[hybrid DFT (HSE06)] ringwoodite (dimagnesium silicate), point defect Hf(Mg), on 1 of 8 sublattice sites (remark: doubtful): substitution energy = 3.25 eV
[DFT (r2SCAN)] monoclinic Co-Pt-Ni compound CoPt2Ni (space group Cm, monoclinic), point defect Cu(Ni) (site 3 of 3), on 1 of 12 sublattice sites: substitution energy = -0.05 eV
[AM05] LiZnBO3 (space group P-1), Ge substituting for B (site 2 of 2), 1 in 8 (remark: doubtful: it includes the strain energy of another functional's geometry): substitution energy = 4.24 eV
[DFT (r2SCAN)] TiSi (space group Cmmm), Zr substituting for Ti, 1 in 16: substitution energy = 0.15 eV
[PET-MAD-S 1.6 (machine-learned potential)] cubic SSe3Y4 (space group Pm-3m, cubic), point defect Bi(Y) (next to 6 Se), on 1 of 16 sublattice sites: substitution energy = 3.98 eV
[DFT (r2SCAN)] monoclinic cobalt palladium silicide CoPd3Si4 (space group Pm, monoclinic), point defect Al(Co), on 1 of 4 sublattice sites: substitution energy = 1.70 eV
[hybrid DFT (HSE06)] rhombohedral potassium lead mercury chloride K2PbHgCl6 (space group R3, rhombohedral), point defect Sr(K) (site 2 of 2), on 1 of 6 sublattice sites: substitution energy = -1.82 eV
[DFT (PBEsol)] tetragonal Ba-Zn-In-Sn compound Ba2Zn4In3Sn (space group P-4m2, tetragonal), point defect Li(Zn) (site 2 of 3), on 1 of 16 sublattice sites: substitution energy = -0.13 eV
[hybrid DFT (HSE06)] tetragonal Pd-Au-Ag compound PdAu9Ag2 (space group P4/mmm, tetragonal), point defect Pt(Au) (site 3 of 4), on 1 of 36 sublattice sites (remark: doubtful: it includes the strain energy of another functional's geometry): substitution energy = 0.04 eV
[r2SCAN+rVV10] epsilon-indium(II) selenide, point defect Pd(Se) (site 1 of 2), on 1 of 16 sublattice sites: substitution energy = 1.75 eV
[BLYP] hexagonal Br2INa (space group P6_3/mmc, hexagonal), point defect Se(Br), on 1 of 16 sublattice sites (remark: doubtful: it includes the strain energy of another functional's geometry): substitution energy = 1.34 eV
[hybrid DFT (HSE06)] purple plague (AuAl2) (space group Fm-3m, cubic), point defect Pb(Au), on 1 of 16 sublattice sites (remark: doubtful): substitution energy = 2.03 eV
[PET-OMAD-S (machine-learned potential)] hexagonal AsHfPZr (space group P6_3mc, hexagonal), point defect Se(P), on 1 of 8 sublattice sites: substitution energy = 0.75 eV
[WC] orthorhombic Pd-Al compound PdAl3 (space group Pnma, orthorhombic), point defect Ga(Al) (9-fold site), on 1 of 24 sublattice sites (remark: doubtful: it includes the strain energy of another functional's geometry): substitution energy = 0.15 eV
[r2SCAN+D3(BJ)-ATM] chalcopyrite ZnSiAs2 (space group I-42d), Be substituting for Si, 1 in 8 (remark: doubtful: it includes the strain energy of another functional's geometry): substitution energy = 1.12 eV
[BLYP] CuAu-ordered copper indium disulfide (space group P-4m2, tetragonal), point defect W(In), on 1 of 8 sublattice sites (remark: doubtful: it includes the strain energy of another functional's geometry): substitution energy = 1.87 eV
[r2SCAN+rVV10] zinc-blende SiGe (space group F-43m), Li substituting for Si, 1 in 27 (remark: doubtful): substitution energy = 1.80 eV
[r2SCAN+SOC] tetragonal Sr-Pd-Ag compound Sr2PdAg (space group P4/mmm, tetragonal), point defect Mg(Sr), on 1 of 16 sublattice sites (remark: doubtful: it includes the strain energy of another functional's geometry): substitution energy = 0.42 eV
[OFR2] orthorhombic hafnium aluminum nitride Hf3AlN (space group Cmcm, orthorhombic), point defect Ag(Hf) (14-fold site), on 1 of 18 sublattice sites (remark: doubtful: it includes the strain energy of another functional's geometry): substitution energy = 2.77 eV
[hybrid DFT (HSE06)] Pt9ZnSn2 (space group P4/mmm), Sb substituting for Sn, 1 in 8 (remark: doubtful: it includes the strain energy of another functional's geometry): substitution energy = 0.48 eV
[DFT (PBEsol)] BaMg2AgGa (space group I4mm), La substituting for Ba, 1 in 5: substitution energy = -0.20 eV
[DFT (r2SCAN)] tetragonal lanthanum manganese rhodium phosphide La2Mn3RhP4 (space group P-4m2, tetragonal), vanadium at the manganese position (site 3 of 3), on 1 of 9 sublattice sites (remark: doubtful: a missing or small moment may come from starting with too little spin, or none): substitution energy = -0.55 eV
[DFT (LDA)] M'-yttrium orthotantalate, point defect Cd(Y), on 1 of 4 sublattice sites (remark: doubtful: it includes the strain energy of another functional's geometry): substitution energy = 9.40 eV
[DFT (r2SCAN)] tetragonal As2MgPd7Te2 (space group I4/mmm, tetragonal), point defect Cl(Te), on 1 of 4 sublattice sites (remark: doubtful): substitution energy = 0.16 eV
[DFT (PBEsol)] monoclinic Al3In3P5Sb (space group Pm, monoclinic), point defect Sn(Al) (site 3 of 3), on 1 of 6 sublattice sites: substitution energy = 1.62 eV
[hybrid DFT (HSE06)] Nb2GaC MAX phase (space group P63/mmc), Ge substituting for Ga, 1 in 8: substitution energy = 0.12 eV
[hybrid DFT (HSE06)] monoclinic calcium lanthanum selenide CaLa2Se4 (space group P2/m, monoclinic), point defect Ag(Ca), on 1 of 4 sublattice sites (remark: doubtful: it includes the strain energy of another functional's geometry): substitution energy = 5.25 eV
[DFT (r2SCAN)] CrIr3 (space group Pm-3m), Pt substituting for Ir, 1 in 24 (remark: doubtful: it includes the strain energy of another functional's geometry): substitution energy = -0.06 eV
[hybrid DFT (HSE06)] orthorhombic rubidium telluride RbTe (space group Pbam, orthorhombic), point defect Ca(Rb), on 1 of 16 sublattice sites: substitution energy = 0.20 eV
[hybrid DFT (HSE06)] tetragonal Ir-Rh-Ga compound Ir2RhGa4 (space group I4/mmm, tetragonal), point defect Co(Rh), on 1 of 4 sublattice sites (remark: doubtful: it includes the strain energy of another functional's geometry): substitution energy = 1.86 eV
[DFT (LDA)] monoclinic indium gallium aluminum antimonide InGaAl4Sb6 (space group Pm, monoclinic), point defect Pb(In), on 1 of 4 sublattice sites (remark: doubtful: it includes the strain energy of another functional's geometry): substitution energy = 1.04 eV
[DFT (PBEsol)] cubic perovskite BaNbO3 (space group Pm-3m, cubic), point defect Rh(Nb), on 1 of 7 sublattice sites: substitution energy = 4.98 eV